Co3BSn [Pm-3m] | GGA-PBEsol | density of states within about 0.4 eV of the Fermi level 0.794 states/eV per atom
Hf3Nb2Mo3C4 [P3m1] | DFT-LDA | density of states within about 0.4 eV of the Fermi level 0.719 states/eV per atom
B2 FeSi, Sn-for-Si substitution (Sn_Si), 1 out of 16 | SG4 | density of states within about 0.4 eV of the Fermi level 0.535 states/eV per atom
Hf2CoNi2Si4 [P3m1], neutral Ni vacancy (7-fold site), 36-atom cell | GGA-PBEsol | density of states within about 0.4 eV of the Fermi level 0.544 states/eV per atom
Ta2NbO6 [P4_2/mnm], neutral Ta monovacancy (V_Ta), 36-atom host supercell | HSE | density of states within about 0.4 eV of the Fermi level 0.177 states/eV per atom
La2NiAg [P2_1/m], neutral native La interstitial (La_i), 32-atom host supercell | r2SCAN+SOC | density of states within about 0.4 eV of the Fermi level 0.837 states/eV per atom
1T-VS2 [P-3m1] | r2SCAN+D3(BJ) | density of states within about 0.4 eV of the Fermi level 0.527 states/eV per atom | spin polarisation near the Fermi level 69.59 % | largest spin moment on one atom 1.093 μB
Ba8RhPtAg2 [P2/m], neutral Ag monovacancy (V_Ag), 24-atom host supercell | HSE | density of states within about 0.4 eV of the Fermi level 0.564 states/eV per atom
Sr2PdNi3As4 [P-4m2], neutral Ni monovacancy (V_Ni) (4-fold site), 30-atom host supercell | GGA-PBEsol | density of states within about 0.4 eV of the Fermi level 0.550 states/eV per atom
Sc2ZrAl6 [P6/mmm] | HSE | density of states within about 0.4 eV of the Fermi level 0.298 states/eV per atom
Ba2SrAg6 [P6/mmm], Pb-for-Ag substitution (Pb_Ag), 16.7% Pb-doped | SCAN | density of states within about 0.4 eV of the Fermi level 0.544 states/eV per atom
Ti5O9 [P-1] | DFT-LDA | density of states within about 0.4 eV of the Fermi level 0.576 states/eV per atom | spin polarisation near the Fermi level 10.02 % | largest spin moment on one atom 0.304 μB